Computed values

With r2SCAN on r2SCAN+rVV10 geometries, we obtain for the reaction Si-O + H2 → Si-H + H-O of one molecule with one Si-O bond in amorphous SiO2 (at one 1.62 Å bond picked for a low transition state, with the attacked Si bonded to 4 O, and the leaving O to 2 Si at an angle of 132° to the bond) (remark: barely checked against measurements; a learned potential made the glass; probably about 0.2 eV too low, to judge by coupled cluster on molecules) an energy of the activated complex relative to the free gas and the bare glass of 2.16 eV and an E_act with respect to the molecule's most favorable state next to the bond of 2.17 eV.